Computed values

crystal, symmetry, system, theory, remark, result
hexagonal gallium nitride, -, "lithium–sulfur defect pair (LiGa–SN), charge +1, spin 1, about Cs symmetry, nucleus: Ga with 3 N at 1.91 to 1.93 Å and 1 S at 2.29 Å, 4.87 Å from the atom with the most spin", DD-PBE0 on HSE06 geometries, the isotropic part lacks core polarization, A_iso(⁶⁹Ga) -5.54 MHz; anisotropic part (A∥ − a_iso)/2 of the ⁶⁹Ga hyperfine interaction 1.22 MHz
clean Ru(0001), -, "band of the Pt-C stretch of CH3 bonded to Pt (mixed with the skeletal bend at C bonded to three C and Pt; skeletal bend at CH bonded to two C, Pt and Ru; one mode per cell) at the reacting site after the step Pt(MeCp)Me3 → C9H15Pt* + H* (Pt(MeCp)Me3 dissociates at a C-H bond of the ring's methyl), 1.0 nm² cell", DFT-PBEsol, the product may have lower forms, average length of the stretching bonds 2.035 Å
"Ge(001)-(2×1), bare except at the reaction site", -, "reaction NH2* → NH* + H* (decomposition of an adsorbed fragment; the group's H moves to a surface Ge atom that is two bonds from its site, and its N atom bonds to a surface Ge atom that is bonded to its site) at neighbouring atoms of two dimers in one row (Ge-NH2 and Ge-H), 2.56 nm² cell", rev-vdW-DF2//r2SCAN+rVV10, "r2SCAN+rVV10 missed its lab check on barriers; a spin crossing wasn't calculated; a state with two lone dangling bonds may have a lower, spin-polarized form; may be too high, as neighbouring dimers tilt alike at a saddle", activation energy barrier (Ea) 1.82 eV
4H-silicon carbide, "P6₃mc, hexagonal", "erbium substitutional on silicon (ErSi), 4H polytype, quasi-cubic (k) Si site, charge +1, 2 unpaired electrons", DFT-PBEsol, "rough, as its electronic state depends on the k-points; sensitive to a small gap between the defect's levels", on-site spring constant k_min of erbium in the most compliant direction 14.5 eV/Å²; intermediate principal on-site spring constant k_mid of erbium 17.2 eV/Å²; maximum principal value of the onsite force-constant tensor Φii of the erbium atom 19.5 eV/Å²
amorphous indium gallium zinc oxide with an atomic ratio of In:Ga:Zn = 2:1:1, -, "Ga atom (bonded to 5 O; 2.96 Å from the defect) at interstitial H (charge -1; as H on metal; nearest metals Ga at 1.6 Å, In at 2.6 Å, Ga at 2.7 Å, Zn at 2.7 Å and Ga at 2.8 Å)", HSE06 on r2SCAN geometries, "such values missed their lab check; a learned potential made the glass; usually not the lowest form at this charge; the sign means little, as η is near 1", ⁷¹Ga quadrupole coupling constant (C_Q) -9.4 MHz
wurtzite aluminum nitride, "P6₃mc, hexagonal", "yttrium substitutional on aluminum (YAl), charge +1, spin 1/2, about Cs symmetry, nucleus: Al with 4 N at 1.87 to 1.90 Å, 4.53 Å from the atom with the most spin, mean of 2 alike", DD-PBE0 on HSE06 geometries, -, e²qQ/h of ²⁷Al -2.77 MHz; atomic spin population (Voronoi partitioning) 0.005 electrons
amorphous In-Ga-Zn oxide (In:Ga:Zn = 2:3:1), -, "In atom (neighbours O at 2.07, 2.08, 2.11, 2.14 and 2.19 Å; nearest metal Ga at 3.14 Å; 5.97 Å from the defect) at an O vacancy with one H 6.0 Å away (charge 0; as H on metal; the missing O was bonded to 1 In and 2 Ga; the metals nearest to the vacant site are In at 2.0 Å, Zn at 2.2 Å, Ga at 2.5 Å, Ga at 3.0 Å and In at 3.1 Å)", DFT-r2SCAN, a learned potential made the glass; this form is never the stable one in HSE06, s-orbital spin population in the atom's PAW sphere 0.001 electrons; p contribution to the atom's net spin in its projector augmented-wave (PAW) sphere -0.002 electrons; d-orbital spin population in the atom's PAW sphere 0.000 electrons
HZO (HfZrO₄), "Pc, monoclinic", "platinum substitutional on hafnium (PtHf), polar orthorhombic phase, Hf and Zr in alternate (001) planes, charge -4, atom: Pt with 3 O at 2.03 to 2.40 Å, 1 Hf at 2.61 Å and 2 Zr at 2.73 to 2.89 Å, part of the defect", r2SCAN ΔSCF, "such values missed their lab check, which had only other elements", Pt 4f binding energy minus that of platinum substituting for hafnium in charge state -2 -2.02 eV; initial-state contribution to the Pt 4f core-level shift relative to substitutional Pt on the Hf site in charge state -2 -1.75 eV; core-hole screening contribution to the Pt 4f binding-energy shift with respect to substitutional Pt_Hf with charge -2 -0.27 eV
"tetragonal (P42/nmc) Hf0.5Zr0.5O2 with Sr on 3.12% of the cation sites, compensating vacancies on 1.56% of the O sites and uncompensated vacancies on 1.56% of the O sites", -, "stress-free, one quasi-random Zr16Hf15SrO62 cell", DFT (LDA), "not checked against measurements; the tetragonal cell is distorted, and is tetragonal only on average", ε∞ (mean) 5.65
surface reaction AlCl₂F* → AlCl₂* + F* on aluminum-terminated D023-ZrAl₃(110), -, -, rev-vdW-DF2, this method puts whole depositions too far uphill, ΔE_rxn (species adsorbed separately) 0.26 eV
reactant complex of the gas-phase reaction Mo(N(CH3)2)4 + C6H5OH → Mo(OC6H5)(N(CH3)2)3 + HN(CH3)2, -, "singlet; second reactant: a molecular model of a phenolic hydroxyl; surface modeled: an oxidised carbon mask, or a resist", ωB97X-D3(BJ), -, "ΔS(298 K, 1 bar) relative to separated reactants -163.0 J/(mol K); Hirshfeld charge of the first reactant fragment 0.09 e"
the reaction CH3CH(CH2)NCCH3* → CH3C(CH2)NCCH3* + H* on Co/Si-terminated CoSi2(110), -, -, harmonic transition-state theory on rev-vdW-DF2, this method missed its lab check on barriers, log10 kf(200 °C) in s⁻¹ 4.5; log10 kf(300 °C) in s⁻¹ 5.9; log10 kf(400 °C) in s⁻¹ 6.9
a-InGaO (In:Ga = 1:2), -, "O atom (neighbours Ga at 1.86 Å (which has 5 O), Ga at 1.90 Å (5 O), In at 2.09 Å (5 O)), defect-free, quenched sample 8", HSE06 ΔSCF on r2SCAN geometries, not checked against measurements; a learned potential made the glass, O 1s core-level shift (CLS) from the mean O binding energy in the pristine film -0.50 eV
monoclinic zirconia, -, "nickel substitutional on zirconium (NiZr), charge -1, spin 1/2, about C1 symmetry, nucleus: O with 1 Ni at 1.86 Å and 2 Zr at 2.07 to 2.08 Å, 1.86 Å from the atom with the most spin", DD-PBE0 on HSE06 geometries, -, "¹⁷O hyperfine coupling (Axx + Ayy + Azz)/3 -6.78 MHz; axial component of the ¹⁷O hyperfine tensor, (A∥ − A_iso)/2 6.00 MHz; quadrupolar coupling constant χ of oxygen-17 -6.38 MHz; atomic spin population (Voronoi partitioning) -0.046 electrons"
transition state of the gas-phase ligand metathesis of SiBr₄ with SiH₂Cl₂ yielding SiHBr₃ and SiHBrCl₂, -, singlet path, ωB97X-D3(BJ), -, unsigned imaginary frequency νi 113 cm-1; Si-Si bond length for the extra bond linking the two reactants 3.00 Å; Mayer bond order (MBO) of the additional Si···Si interaction between the reactants 0.14; Hirshfeld charge of the first reactant fragment 0.09 e
a-InZnO (In:Zn = 5:1), -, "Zn atom (bonded to 4 O at 1.97 to 2.09 Å), defect-free, quenched sample 3", LAK on r2SCAN geometries, such values missed their lab check; a learned potential made the glass, zinc-67 quadrupolar coupling C_Q -22.1 MHz